With r2SCAN+rVV10, we obtain for the etch step F2(g) → F (on a further Si and a further Si) + F (on the site's neighbour Si), with the surface's Si-Si parted (the first reaction of F2 near the Si-Si dimer bond of (*Si)2(*SiH)SiH; biaxially strained by -2%) on H-terminated Si(100)-(2×1) (one H per dimer atom) (1.14 nm² cell) (remark: its k-points omit Γ, so the gap may be too wide) a slab HOMO energy vs. vacuum before the reaction step of -5.05 eV and a lowest unoccupied orbital energy of the initial slab on the absolute vacuum scale of -3.39 eV.
Calculations on the etch step *Al + *OH + HCl(g) → *Al-Cl + H2O(g) (HCl turning OH into H2O; once the site has reacted with 1 HCl) on adsorbate-free α-Al2O3(1-102) (1.22 nm² cell) with r2SCAN+rVV10 yield a slab HOMO energy vs. vacuum before the reaction step of -6.97 eV, a lowest unoccupied orbital energy of the initial slab on the absolute vacuum scale of -2.26 eV, an E_HOMO of the reacted slab (E_vac = 0, any gas product removed) of -6.92 eV and a lowest unoccupied eigenvalue of the reacted slab, referenced to the vacuum level, with no gas-phase products present of -2.62 eV.